{"compound": "single gas-phase pair of neutral Rb and Ag atoms", "system": "head-on impact, CM-frame energies, lowest electronic state obtained", "method": "scalar-relativistic r2SCAN", "remark": "not checked against measurements", "distance of closest approach r0 at E = 1 eV [Å]": 2.124, "distance of closest approach r0 at E = 3 eV [Å]": 1.959, "distance of closest approach r0 at E = 10 eV [Å]": 1.701, "distance of closest approach r0 at E = 30 eV [Å]": 1.439, "distance of closest approach r0 at E = 100 eV [Å]": 1.153, "distance of closest approach r0 at E = 300 eV [Å]": 0.915}
{"compound": "an isolated pair of neutral Na and Ar atoms", "system": "lowest electronic state found, head-on collision, by centre-of-mass energy", "method": "scalar-relativistic PBE0", "remark": "not checked against measurements", "distance of closest approach r0 at E = 1 eV [Å]": 2.129, "distance of closest approach r0 at E = 3 eV [Å]": 1.825, "distance of closest approach r0 at E = 10 eV [Å]": 1.508, "distance of closest approach r0 at E = 30 eV [Å]": 1.202, "distance of closest approach r0 at E = 100 eV [Å]": 0.841, "distance of closest approach r0 at E = 300 eV [Å]": 0.604}
{"compound": "single gas-phase pair of neutral V and Ta atoms", "system": "head-on impact, CM-frame energies, lowest electronic state obtained", "method": "scalar-relativistic LDA", "remark": "not checked against measurements; lacks spin-orbit coupling, which matters here", "distance of closest approach r0 at E = 1 eV [Å]": 1.516, "distance of closest approach r0 at E = 3 eV [Å]": 1.475, "distance of closest approach r0 at E = 10 eV [Å]": 1.377, "distance of closest approach r0 at E = 30 eV [Å]": 1.233, "distance of closest approach r0 at E = 100 eV [Å]": 1.028}
{"compound": "single gas-phase pair of neutral Ge and Mo atoms", "system": "head-on impact, CM-frame energies, lowest electronic state obtained", "method": "scalar-relativistic PBE0", "remark": "not checked against measurements", "distance of closest approach r0 at E = 1 eV [Å]": 1.860, "distance of closest approach r0 at E = 3 eV [Å]": 1.763, "distance of closest approach r0 at E = 10 eV [Å]": 1.585, "distance of closest approach r0 at E = 30 eV [Å]": 1.367, "distance of closest approach r0 at E = 100 eV [Å]": 1.094, "distance of closest approach r0 at E = 300 eV [Å]": 0.846}
{"compound": "single gas-phase pair of neutral S and Hg atoms", "system": "head-on impact, CM-frame energies, lowest electronic state obtained", "method": "scalar-relativistic ωB97M-V", "remark": "not checked against measurements", "distance of closest approach r0 at E = 1000 eV [Å]": 0.605, "distance of closest approach r0 at E = 3000 eV [Å]": 0.4232}
{"compound": "single gas-phase pair of neutral C and N atoms", "system": "head-on impact, CM-frame energies, lowest electronic state obtained", "method": "scalar-relativistic LDA", "remark": "not checked against measurements", "distance of closest approach r0 at E = 1 eV [Å]": 0.860, "distance of closest approach r0 at E = 3 eV [Å]": 0.841, "distance of closest approach r0 at E = 10 eV [Å]": 0.788, "distance of closest approach r0 at E = 30 eV [Å]": 0.694, "distance of closest approach r0 at E = 100 eV [Å]": 0.538, "distance of closest approach r0 at E = 300 eV [Å]": 0.3558}
{"compound": "an isolated pair of neutral P and Sb atoms", "system": "lowest electronic state found, head-on collision, by centre-of-mass energy", "method": "scalar-relativistic r2SCAN", "remark": "not checked against measurements", "distance of closest approach r0 at E = 1 eV [Å]": 1.761, "distance of closest approach r0 at E = 3 eV [Å]": 1.698, "distance of closest approach r0 at E = 10 eV [Å]": 1.558, "distance of closest approach r0 at E = 30 eV [Å]": 1.348, "distance of closest approach r0 at E = 100 eV [Å]": 1.055, "distance of closest approach r0 at E = 300 eV [Å]": 0.806}
{"compound": "single gas-phase pair of neutral Li and Mo atoms", "system": "head-on impact, CM-frame energies, lowest electronic state obtained", "method": "scalar-relativistic LDA", "remark": "not checked against measurements", "distance of closest approach r0 at E = 1000 eV [Å]": 0.3158, "distance of closest approach r0 at E = 3000 eV [Å]": 0.1822}
{"compound": "single gas-phase pair of neutral C and Ne atoms", "system": "head-on impact, CM-frame energies, lowest electronic state obtained", "method": "scalar-relativistic MP2", "remark": "not checked against measurements", "distance of closest approach r0 at E = 1 eV [Å]": 1.685, "distance of closest approach r0 at E = 3 eV [Å]": 1.361, "distance of closest approach r0 at E = 10 eV [Å]": 1.035, "distance of closest approach r0 at E = 30 eV [Å]": 0.807, "distance of closest approach r0 at E = 100 eV [Å]": 0.594, "distance of closest approach r0 at E = 300 eV [Å]": 0.4198}
{"compound": "single gas-phase pair of neutral Kr and W atoms", "system": "head-on impact, CM-frame energies, lowest electronic state obtained", "method": "scalar-relativistic Hartree-Fock", "remark": "not checked against measurements; lacks spin-orbit coupling, which matters here", "distance of closest approach r0 at E = 1 eV [Å]": 2.588, "distance of closest approach r0 at E = 3 eV [Å]": 2.198, "distance of closest approach r0 at E = 10 eV [Å]": 1.841, "distance of closest approach r0 at E = 30 eV [Å]": 1.524, "distance of closest approach r0 at E = 100 eV [Å]": 1.204}
{"compound": "single gas-phase pair of neutral Y and Au atoms", "system": "head-on impact, CM-frame energies, lowest electronic state obtained", "method": "scalar-relativistic LDA", "remark": "not checked against measurements", "distance of closest approach r0 at E = 1 eV [Å]": 1.887, "distance of closest approach r0 at E = 3 eV [Å]": 1.818, "distance of closest approach r0 at E = 10 eV [Å]": 1.661, "distance of closest approach r0 at E = 30 eV [Å]": 1.453, "distance of closest approach r0 at E = 100 eV [Å]": 1.193, "distance of closest approach r0 at E = 300 eV [Å]": 0.960}
{"compound": "free pair of neutral platinum atoms", "system": "head-on impact, CM-frame energies, lowest electronic state obtained", "method": "scalar-relativistic ωB97M-V", "remark": "not checked against measurements", "distance of closest approach r0 at E = 300 eV [Å]": 1.019, "distance of closest approach r0 at E = 1000 eV [Å]": 0.783, "distance of closest approach r0 at E = 3000 eV [Å]": 0.591}
{"compound": "single gas-phase pair of neutral Be and Ar atoms", "system": "head-on impact, CM-frame energies, lowest electronic state obtained", "method": "scalar-relativistic r2SCAN", "remark": "not checked against measurements", "distance of closest approach r0 at E = 1000 eV [Å]": 0.2715, "distance of closest approach r0 at E = 3000 eV [Å]": 0.1473}
{"compound": "free pair of neutral bismuth atoms", "system": "head-on impact, CM-frame energies, lowest electronic state obtained", "method": "scalar-relativistic CCSD(T)", "remark": "not checked against measurements; lacks spin-orbit coupling, which matters here", "distance of closest approach r0 at E = 1 eV [Å]": 2.151, "distance of closest approach r0 at E = 3 eV [Å]": 2.062, "distance of closest approach r0 at E = 10 eV [Å]": 1.880, "distance of closest approach r0 at E = 30 eV [Å]": 1.646, "distance of closest approach r0 at E = 100 eV [Å]": 1.358, "distance of closest approach r0 at E = 300 eV [Å]": 1.101}
{"compound": "an isolated pair of neutral Ar and Ru atoms", "system": "lowest electronic state found, head-on collision, by centre-of-mass energy", "method": "scalar-relativistic PBE0", "remark": "not checked against measurements", "distance of closest approach r0 at E = 1 eV [Å]": 2.261, "distance of closest approach r0 at E = 3 eV [Å]": 1.889, "distance of closest approach r0 at E = 10 eV [Å]": 1.589, "distance of closest approach r0 at E = 30 eV [Å]": 1.315, "distance of closest approach r0 at E = 100 eV [Å]": 1.029, "distance of closest approach r0 at E = 300 eV [Å]": 0.801}
{"compound": "single gas-phase pair of neutral P and Zr atoms", "system": "head-on impact, CM-frame energies, lowest electronic state obtained", "method": "scalar-relativistic MP2", "remark": "not checked against measurements", "distance of closest approach r0 at E = 1 eV [Å]": 1.707, "distance of closest approach r0 at E = 3 eV [Å]": 1.650, "distance of closest approach r0 at E = 10 eV [Å]": 1.510, "distance of closest approach r0 at E = 30 eV [Å]": 1.295, "distance of closest approach r0 at E = 100 eV [Å]": 1.028, "distance of closest approach r0 at E = 300 eV [Å]": 0.771}
{"compound": "single gas-phase pair of neutral Ba and Re atoms", "system": "head-on impact, CM-frame energies, lowest electronic state obtained", "method": "scalar-relativistic MP2", "remark": "not checked against measurements; lacks spin-orbit coupling, which matters here; far from CCSD(T), as second order isn't enough", "distance of closest approach r0 at E = 3 eV [Å]": 1.921, "distance of closest approach r0 at E = 10 eV [Å]": 1.730}
{"compound": "single gas-phase pair of neutral H and Ta atoms", "system": "head-on impact, CM-frame energies, lowest electronic state obtained", "method": "scalar-relativistic Hartree-Fock", "remark": "not checked against measurements", "distance of closest approach r0 at E = 300 eV [Å]": 0.3664, "distance of closest approach r0 at E = 1000 eV [Å]": 0.2215, "distance of closest approach r0 at E = 3000 eV [Å]": 0.128}
{"compound": "single gas-phase pair of neutral Al and Sb atoms", "system": "head-on impact, CM-frame energies, lowest electronic state obtained", "method": "scalar-relativistic MP2", "remark": "not checked against measurements; the basis may hold a barely bound electron too tightly", "distance of closest approach r0 at E = 3000 eV [Å]": 0.3648}
{"compound": "single gas-phase pair of neutral Cd and Au atoms", "system": "head-on impact, CM-frame energies, lowest electronic state obtained", "method": "scalar-relativistic ωB97M-V", "remark": "not checked against measurements", "distance of closest approach r0 at E = 1 eV [Å]": 2.124, "distance of closest approach r0 at E = 3 eV [Å]": 1.994, "distance of closest approach r0 at E = 10 eV [Å]": 1.783, "distance of closest approach r0 at E = 30 eV [Å]": 1.548, "distance of closest approach r0 at E = 100 eV [Å]": 1.266, "distance of closest approach r0 at E = 300 eV [Å]": 1.007}
{"compound": "single gas-phase pair of neutral Zr and Nb atoms", "system": "head-on impact, CM-frame energies, lowest electronic state obtained", "method": "scalar-relativistic LDA", "remark": "not checked against measurements", "distance of closest approach r0 at E = 1 eV [Å]": 1.642, "distance of closest approach r0 at E = 3 eV [Å]": 1.601, "distance of closest approach r0 at E = 10 eV [Å]": 1.502, "distance of closest approach r0 at E = 30 eV [Å]": 1.348, "distance of closest approach r0 at E = 100 eV [Å]": 1.125, "distance of closest approach r0 at E = 300 eV [Å]": 0.902}
{"compound": "an isolated pair of neutral Se and Mo atoms", "system": "lowest electronic state found, head-on collision, by centre-of-mass energy", "method": "scalar-relativistic LDA", "remark": "not checked against measurements", "distance of closest approach r0 at E = 1 eV [Å]": 1.729, "distance of closest approach r0 at E = 3 eV [Å]": 1.676, "distance of closest approach r0 at E = 10 eV [Å]": 1.551, "distance of closest approach r0 at E = 30 eV [Å]": 1.370, "distance of closest approach r0 at E = 100 eV [Å]": 1.114, "distance of closest approach r0 at E = 300 eV [Å]": 0.867}
{"compound": "free pair of neutral iron atoms", "system": "head-on impact, CM-frame energies, lowest electronic state obtained", "method": "scalar-relativistic ωB97M-V", "remark": "not checked against measurements", "distance of closest approach r0 at E = 1000 eV [Å]": 0.515, "distance of closest approach r0 at E = 3000 eV [Å]": 0.3598}
{"compound": "single gas-phase pair of neutral Ga and Zr atoms", "system": "head-on impact, CM-frame energies, lowest electronic state obtained", "method": "scalar-relativistic r2SCAN", "remark": "not checked against measurements", "distance of closest approach r0 at E = 300 eV [Å]": 0.830, "distance of closest approach r0 at E = 1000 eV [Å]": 0.611, "distance of closest approach r0 at E = 3000 eV [Å]": 0.4313}